Simulation summary

Calculations on monoclinic Gd(OH)₂Cl (space group P2₁/m, monoclinic) with r²SCAN yield an elastic constant C46 of 3.9 GPa.

Calculations on tetragonal BiFeO₄ (space group I4₁md, tetragonal) with r²SCAN+U yield an elastic constant C11 of 334 GPa, an elastic constant C12 of 11.4 GPa, an elastic constant C13 of 129 GPa, an elastic constant C33 of 351 GPa, an elastic constant C44 of 77.5 GPa and an elastic constant C66 of 29.4 GPa.